DFT results

When Mg on Ga's site in β-Ga2O3 in C2/m (in its lowest form at each charge) is calculated with HSEsol (remark: the supercell may bias an open shell's anisotropy; not checked against measurements), the lowest eigenvalue of the elastic dipole tensor in charge state +1, with the Fermi level at the VBM (positive for lattice expansion) is 1.7 eV, the elastic dipole P_mid (intermediate eigenvalue, positive for outward expansion of the crystal), charge +1, E_F = VBM is 7.4 eV and the maximum eigenvalue of the elastic dipole tensor P_ij for q = +1 and E_F = E_VBM (positive = expansive) is 8.9 eV. When C at the Σ9 (111)/(-1-15)[1-10] asymmetric tilt grain boundary in fcc Cu (segregant areal density 1.0 nm^-2) is calculated with PBEsol (remark: the same calculation in r2SCAN missed its lab check; a lower structure may exist), the impurity segregation energy at its preferred segregation site, relative to its preferred site in bulk copper (negative if bound) is -0.71 eV. We ran HSE06-D3(BJ)//r²SCAN+rVV10 on the reaction O-H* + MoCp2H2 → O-MoH(C5H5)2* + H2 (MoCp2H2 = bis(cyclopentadienyl)dihydridomolybdenum) on hydroxylated m-ZrO2(-111) with 4.5 × 10¹⁴ bridging OH/cm² (slab cell with a surface area of 1.33 nm²) (remark: not checked against measurements) and found that its final-state energy with products adsorbed, relative to reactants at infinite separation is -0.88 eV, its overall reaction energy, separated reactants to separated products is -0.70 eV and its product desorption energy is 0.18 eV. When the polar dissociation of an isolated SnH(NH2)2 molecule to Sn(NH2)2⁺ and H⁻ by electron impact is calculated with B2GP-PLYP-D3(BJ)//ωB97X-D3(BJ) (remark: not checked against measurements), the thermodynamic energy threshold E_thr at 0 K is 8.85 eV. We ran HSE06 on r²SCAN+rVV10 geometries on Ga-doped layered hexagonal Al0.75Sc0.25N (8.33% of cation sites, layers held flat) (zero stress, one Al32Sc12Ga4N48 special quasirandom structure (SQS)) (remark: not checked against measurements) and found that its ΔE relative to wurtzite is 136.6 meV per formula unit. When the EI fragmentation NbBr + e⁻ → Br⁺ + Nb + 2e⁻ in the gas phase is calculated with B2GP-PLYP-D3(BJ)//ωB97X-D3(BJ) (remark: not checked against measurements; includes a large, rough spin-orbit shift), the thermodynamic energy threshold E_thr at 0 K is 15.68 eV. We ran B3LYP-D4/C-PCM on the first intermediate in the aqueous cleavage of the Ge-O bond of GeCl(OH)2-OGeH3 (a cluster model of GeO2) by water (3 further explicit waters, in pure water, associative path; at this point: adduct) and found that its length of the Ge–O bond to the leaving group is 1.782 Å. We ran HSE06 on r²SCAN geometries on a Ga atom (bonded to 5 O; 2.73 Å from the defect) at an O vacancy (charge 0; the missing O was bonded to 1 Ga and 2 Zn; nearest metals Ga at 1.5 Å, Zn at 1.7 Å, Zn at 1.9 Å, Ga at 2.7 Å and Ga at 2.7 Å) in amorphous InGaZnO4 cooled from the melt at 270 K/ps (remark: such values missed their lab check; a learned potential made the glass; includes a lasting rearrangement of the glass; the sign means little, as η is near 1) and found that its nuclear quadrupole coupling constant C_Q of ⁷¹Ga is -13.8 MHz. We ran RPBE on the asymmetric 43.2° grain boundary (5 -8 4)/(-10 -2 1) (Σ35) in fluorite NiSi2 (remark: not checked against measurements) and found that its specific grain boundary energy is 0.95 J/m^2. We ran r2SCAN on an In atom (bonded to 6 O; 3.46 Å from the defect) at interstitial H (charge +1; as a hydroxyl; nearest metals Ga at 2.6 Å, In at 2.6 Å, Ga at 2.7 Å, In at 2.8 Å and In at 3.0 Å) in amorphous mixed oxide of indium, gallium and zinc in the atomic proportions 2:3:1 (remark: such values missed their lab check, which had only other elements; a learned potential made the glass; the sign means little, as η is near 1) and found that its QCC C_Q for In-115 is -209 MHz and its asymmetry parameter η of the electric field gradient tensor is 0.95. We ran r2SCAN on a water interstitial (H2O or 2 OH) in amorphous In-Ga-Zn oxide of atomic ratio In:Ga:Zn = 2:1:3 (at a site beside a void where it rests at charge 0 as two hydroxyls, with O bonded to Zn at 2.03 Å, Zn at 2.23 Å, In at 2.27 Å, and O bonded to Ga at 1.89 Å, Zn at 1.99 Å, Zn at 2.20 Å) (remark: a learned potential made the glass; not checked against measurements, and a related check on crystals missed; one site in one model; includes a lasting rearrangement of the glass) and found that its energy of two hydroxyls relative to the intact molecule is -1.52 eV. We ran r2SCAN on a threefold-coordinated Si atom (Si_3≡Si•) near the interface of HfO2/SiO2 on Si(001) (0.6 Å into the Si from interface 4, the lower (001) face of Si against SiO2, total charge 0, reaction: Si-H + H2O → Si-OH + H2) (remark: one path at one site in one model; an end point may not be fully relaxed; not checked against measurements) and found that its energy at the top of the reaction barrier, taking the isolated uncharged passivated site plus H2O in vacuum as zero is 1.77 eV.